We ran optB88-vdW//rev-vdW-DF2 on the Mo(CO)5* fragmentation step giving Mo(CO)4* + CO* on an Mo(111) slab (remark: the same calculation in rev-vdW-DF2 missed its lab check) and found that its activation energy from the adsorbed reactant is 0.07 eV. We ran rev-vdW-DF2 on the surface reaction CH2CCHCCH2_ads → CH2CCHCCH_ads + H_ads on NiSi(111), Ni/Si termination (remark: this method missed its lab check; the surface itself rearranges) and found that its activation energy from the adsorbed reactant is 1.27 eV.